1. CdS3SeZn3 [R3m], -0.5% uniaxial strain along [0001]: HSE06@PBE computed bandgap 2.55 eV
2. CoNi3Si8 [P4/mmm]: PW91 computed bandgap 0.00 eV